First-principles data

(100)-oriented dysprosium orthoaluminate perovskite surface, outermost layer 2 O, subsurface Dy by r2SCAN (remark: 4f levels left out) -> energy of occupied surface states above the valence band maximum 0.53 eV, unoccupied surface-state depth (Ec − Ess) 1.78 eV, direction-averaged surface stress (tensile positive) 1.6 N/m
(100)-oriented dibarium magnesium disilicate surface (P4̄2₁m), outermost layer O, subsurface Ba by r2SCAN -> energy of occupied surface states above the valence band maximum 1.23 eV, direction-averaged surface stress (tensile positive) -0.3 N/m
(230)-oriented CZSiS surface (Pmn2₁), outermost layer a half layer of Cu₂ZnSiS₄, subsurface Cu₂ZnSiS₄ by r2SCAN -> energy of occupied surface states above the valence band maximum 0.34 eV, unoccupied surface-state depth (Ec − Ess) 0.36 eV, direction-averaged surface stress (tensile positive) -0.1 N/m
(111̄)-oriented VSbO₅ surface (C2/c), outermost layer a half layer of Sb, subsurface O by r2SCAN -> energy of occupied surface states above the valence band maximum 0.48 eV, direction-averaged surface stress (tensile positive) -0.1 N/m
(001)-oriented K₂Cu₃(SeO₃)₄ surface (P1̄), outermost layer Se, subsurface 2 O by r2SCAN -> energy of occupied surface states above the valence band maximum 0.15 eV, direction-averaged surface stress (tensile positive) -0.1 N/m
WSi2O6 (C2/c), (11-1) surface, ending in O over Si by r2SCAN+U -> energy of occupied surface states above the valence band maximum 0.23 eV, direction-averaged surface stress (tensile positive) -0.6 N/m
(111)-oriented magnesium difluoride surface (Pa3̄), outermost layer 3 F, subsurface Mg₄F₂ by r2SCAN -> energy of occupied surface states above the valence band maximum 0.52 eV, unoccupied surface-state depth (Ec − Ess) 0.13 eV, direction-averaged surface stress (tensile positive) 1.5 N/m
(100)-oriented Sr₂YInS₅ surface (Cmc2₁), outermost layer a half layer of Sr₂YInS₅, subsurface Sr₂YInS₅ by r2SCAN -> energy of occupied surface states above the valence band maximum 0.33 eV, unoccupied surface-state depth (Ec − Ess) 0.26 eV, direction-averaged surface stress (tensile positive) 0.2 N/m
K2MnP2S6 (P21/c), (001) surface, ending in 2 S over P by r2SCAN+rVV10 -> energy of occupied surface states above the valence band maximum 0.40 eV, direction-averaged surface stress (tensile positive) 0.0 N/m
(112)-oriented tetragonal Rb₂KScF₆ surface, outermost layer 2 F, subsurface F by r2SCAN -> energy of occupied surface states above the valence band maximum 0.61 eV, unoccupied surface-state depth (Ec − Ess) 0.34 eV, direction-averaged surface stress (tensile positive) -0.2 N/m
beta-Li3TaO4 (C2/c), (010) surface, ending in Li3O3 over TaO by r2SCAN -> energy of occupied surface states above the valence band maximum 0.31 eV, direction-averaged surface stress (tensile positive) 1.7 N/m
GaAl3O6 (R-3), (10-11) surface, ending in AlO over O and AlO by r2SCAN -> energy of occupied surface states above the valence band maximum 0.38 eV, unoccupied surface-state depth (Ec − Ess) 1.22 eV, direction-averaged surface stress (tensile positive) -0.4 N/m
(110)-oriented beryllium ammonium phosphate surface (Pna2₁), outermost layer a half layer of O, subsurface 2 H by r2SCAN -> energy of occupied surface states above the valence band maximum 0.64 eV, unoccupied surface-state depth (Ec − Ess) 0.27 eV, direction-averaged surface stress (tensile positive) 0.1 N/m
Sc₂(SeO₃)(SeO₄)(TeO₃) (P2₁/c), (001) face, outermost layer O, subsurface O, Se and Te by r2SCAN -> energy of occupied surface states above the valence band maximum 0.20 eV, direction-averaged surface stress (tensile positive) 0.4 N/m
(100)-oriented PdHfF₆ surface (Fm3̄m), outermost layer F, subsurface PdHfF₄ by r2SCAN -> energy of occupied surface states above the valence band maximum 0.10 eV, unoccupied surface-state depth (Ec − Ess) 0.97 eV, direction-averaged surface stress (tensile positive) 0.5 N/m
(010)-oriented zinc diselenite surface (C2/c), outermost layer 2 O, subsurface ZnO by r2SCAN -> energy of occupied surface states above the valence band maximum 0.18 eV, direction-averaged surface stress (tensile positive) -0.2 N/m
NiSnTeO6 (P-31c), (0001) surface, ending in half a plane of Sn over 3 O by r2SCAN+U -> energy of occupied surface states above the valence band maximum 0.48 eV, unoccupied surface-state depth (Ec − Ess) 0.21 eV, direction-averaged surface stress (tensile positive) 0.6 N/m
KAgF4 (I4/mcm), (112) surface, ending in F over 2 F by r2SCAN -> energy of occupied surface states above the valence band maximum 0.33 eV, direction-averaged surface stress (tensile positive) -0.1 N/m
(110)-oriented MgCd₄S₅ surface (I4̄), outermost layer a half layer of S, subsurface Cd, S and Cd by r2SCAN+rVV10 -> energy of occupied surface states above the valence band maximum 1.26 eV, direction-averaged surface stress (tensile positive) 0.1 N/m
(100)-oriented CaNiP₂O₇ surface (P1̄), outermost layer O, subsurface O by r2SCAN+U -> energy of occupied surface states above the valence band maximum 0.71 eV, unoccupied surface-state depth (Ec − Ess) 0.30 eV, direction-averaged surface stress (tensile positive) 1.1 N/m
(010)-oriented tricalcium disilicate surface (P2₁/c), outermost layer Ca, subsurface Ca, Ca and 3 O by r2SCAN -> energy of occupied surface states above the valence band maximum 0.27 eV, unoccupied surface-state depth (Ec − Ess) 0.51 eV, direction-averaged surface stress (tensile positive) -0.2 N/m
(001)-oriented AgMg₂AlSe₄ surface (I4̄2m), outermost layer a half layer of Mg, subsurface 2 Se by r2SCAN+rVV10 -> energy of occupied surface states above the valence band maximum 0.63 eV, direction-averaged surface stress (tensile positive) -0.5 N/m
(011)-oriented Pb₂CrF₇ surface (P2₁/c), outermost layer F, subsurface F, F, Cr, F, Pb and F by r2SCAN+U -> energy of occupied surface states above the valence band maximum 0.71 eV, direction-averaged surface stress (tensile positive) -0.1 N/m
(101̄1)-oriented hexagonal gadolinium sesquioxide surface, outermost layer a half layer of O, subsurface Gd by r2SCAN -> energy of occupied surface states above the valence band maximum 0.25 eV, unoccupied surface-state depth (Ec − Ess) 0.36 eV, direction-averaged surface stress (tensile positive) 1.7 N/m